Simulation summary

Calculations on MnRb₂Cl₅ in P4/mmm with r2SCANh yield a band gap by r2SCANh of 1.92 eV and an excess of the least direct gap over the band gap by r2SCANh of 0.03 eV.
With r2SCANh, we obtain for Fe₃Y₂Ba₃O₁₂ in P1 a band gap by r2SCANh of 1.79 eV and an excess of the least direct gap over the band gap by r2SCANh of 0.00 eV.